DFT results

We ran HSE06 on Si on P's site in zinc-blende GaP (space group F-43m) (charge 0, spin 1/2, about Cs symmetry, nucleus: P with 4 Ga at 2.36 to 2.39 Å, 3.82 Å from the atom with the most spin, mean of 2 alike) (remark: probably depends on the cell's size; sensitive to the k-mesh; the isotropic part lacks core polarization) and found that its principal ³¹P hyperfine value (smallest in size) is 3.65 MHz, its principal ³¹P hyperfine value (middle in size) is 4.43 MHz and its principal ³¹P hyperfine value (largest in size) is 68.6 MHz.
When Mn_In in zinc-blende indium monophosphide (space group F-43m, no. 216) (charge -1, spin 5/2, about Td symmetry, nucleus: P with 4 In at 2.55 to 2.57 Å, 4.89 Å from the atom with the most spin, mean of 12 alike) is calculated with HSE06 (remark: the isotropic part lacks core polarization), the principal ³¹P hyperfine value (smallest in size) is 0.24 MHz, the principal ³¹P hyperfine value (middle in size) is 0.32 MHz and the principal ³¹P hyperfine value (largest in size) is 1.03 MHz.